* tantalum nitride (TaN) [P-6m2], WC prototype, uniaxial deformation normal to the (11-20) plane, zero transverse strain: r²SCAN distance between the Ta-N neighbours that the load stretches most (at 33% tensile strain) 2.604 Å